Computed values

NbMnGaC (P-3m1) / r2SCAN / elastic constant (C11) 305 GPa / elastic constant (C12) 89.9 GPa / elastic constant (C13) 104 GPa / elastic constant (C33) 274 GPa / elastic constant (C44) 117 GPa / elastic constant (C14) -16.7 GPa
triclinic Ag2 Ba1 S3 Se1 Sn1 (#1) / r2SCAN+rVV10 / elastic constant (C44) 17.4 GPa / elastic constant (C55) 16.1 GPa / elastic constant (C66) 19.2 GPa / elastic constant (C14) 4.8 GPa / elastic constant (C15) -6.7 GPa / elastic constant (C16) -7.0 GPa
orthorhombic Ge1 P2 Sc4 (#63) / r2SCAN / elastic constant (C44) 46.5 GPa / elastic constant (C55) 52.0 GPa / elastic constant (C66) 71.2 GPa
tetragonal Ga3 Ti1 (#139) / r2SCAN / elastic constant (C11) 223 GPa / elastic constant (C12) 69.7 GPa / elastic constant (C13) 53.7 GPa / elastic constant (C33) 211 GPa / elastic constant (C44) 72.1 GPa / elastic constant (C66) 89.6 GPa
Na3Pr(BO3)2 (P21/c) / r2SCAN / elastic constant (C46) -6.3 GPa
NaAg3ZrTe4 (P-43m) / r2SCAN+rVV10 / elastic constant (C11) 47.1 GPa / elastic constant (C12) 24.4 GPa / elastic constant (C44) 3.1 GPa
hexagonal Te2 Zr1 (#186) / r2SCAN+rVV10 / elastic constant (C11) 71.7 GPa / elastic constant (C12) 15.6 GPa / elastic constant (C13) 10.0 GPa / elastic constant (C33) 34.4 GPa / elastic constant (C44) 7.7 GPa
triclinic O3 Ti2 (#2) / r2SCAN+U / elastic constant (C45) -6.3 GPa / elastic constant (C46) 0.9 GPa / elastic constant (C56) -5.5 GPa
triclinic C8H34Co4N4O18P6 (#2) / r2SCAN+rVV10 / elastic constant (C11) 29.7 GPa / elastic constant (C12) 17.1 GPa / elastic constant (C13) 13.6 GPa / elastic constant (C22) 36.6 GPa / elastic constant (C23) 15.3 GPa / elastic constant (C33) 27.1 GPa
hexagonal Ho(OH)3 / r2SCAN / elastic constant (C11) 124 GPa / elastic constant (C12) 50.9 GPa / elastic constant (C13) 68.2 GPa / elastic constant (C33) 194 GPa / elastic constant (C44) 34.4 GPa
tetragonal C1 N1 Ti2 (#123) / r2SCAN / elastic constant (C11) 559 GPa / elastic constant (C12) 155 GPa / elastic constant (C13) 132 GPa / elastic constant (C33) 587 GPa / elastic constant (C44) 210 GPa / elastic constant (C66) 223 GPa
gamma-MnO2 (#12) / r2SCAN+U / elastic constant (C44) 104 GPa / elastic constant (C55) 66.3 GPa / elastic constant (C66) 152 GPa / elastic constant (C15) -53.4 GPa / elastic constant (C25) 0.4 GPa / elastic constant (C35) 19.0 GPa
monoclinic Ge1 Rh4 Zn5 (#12) / r2SCAN / elastic constant (C11) 302 GPa / elastic constant (C12) 112 GPa / elastic constant (C13) 98.9 GPa / elastic constant (C22) 257 GPa / elastic constant (C23) 150 GPa / elastic constant (C33) 253 GPa
rhombohedral ordered GeTe0.875Se0.125 (#160) / r2SCAN+rVV10 / elastic constant (C11) 98.5 GPa / elastic constant (C12) 20.3 GPa / elastic constant (C13) 21.5 GPa / elastic constant (C33) 38.4 GPa / elastic constant (C44) 34.3 GPa / elastic constant (C14) -20.7 GPa
hexagonal Al2 Ba5 Ga3 Sn1 (#187) / r2SCAN / elastic constant (C11) 59.8 GPa / elastic constant (C12) 13.8 GPa / elastic constant (C13) 15.1 GPa / elastic constant (C33) 63.4 GPa / elastic constant (C44) 16.8 GPa
orthorhombic Be1 Te2 Zn1 (#31) / r2SCAN+rVV10 / elastic constant (C44) 27.0 GPa / elastic constant (C55) 25.4 GPa / elastic constant (C66) 32.4 GPa
triclinic C16H28N6O18P4Zn2 (#2) / r2SCAN+rVV10 / elastic constant (C45) -3.5 GPa / elastic constant (C46) 2.8 GPa / elastic constant (C56) -1.1 GPa
Cs3Bi (Fm-3m) / r2SCAN+rVV10 / elastic constant (C11) 14.0 GPa / elastic constant (C12) 10.8 GPa / elastic constant (C44) 11.6 GPa
ZrPtZn2 (F-43m) / r2SCAN / elastic constant (C11) 163 GPa / elastic constant (C12) 143 GPa / elastic constant (C44) 51.4 GPa
Mn3Rh4Al (Pmmm) / r2SCAN / elastic constant (C11) 295 GPa / elastic constant (C12) 141 GPa / elastic constant (C13) 138 GPa / elastic constant (C22) 313 GPa / elastic constant (C23) 95.3 GPa / elastic constant (C33) 315 GPa
orthorhombic Os1 Si2 (#64) / r2SCAN / elastic constant (C44) 125 GPa / elastic constant (C55) 144 GPa / elastic constant (C66) 152 GPa
monoclinic Al2 V5 (#12) / r2SCAN / elastic constant (C44) 113 GPa / elastic constant (C55) 78.9 GPa / elastic constant (C66) 110 GPa / elastic constant (C15) 4.5 GPa / elastic constant (C25) 6.5 GPa / elastic constant (C35) -9.0 GPa
triclinic Zn2P4O12·8H2O (#2) / r2SCAN / elastic constant (C45) -2.1 GPa / elastic constant (C46) 0.8 GPa / elastic constant (C56) 1.2 GPa
orthorhombic O7 Sr2 Ta2 (#63) / r2SCAN / elastic constant (C44) 43.8 GPa / elastic constant (C55) 106 GPa / elastic constant (C66) 71.1 GPa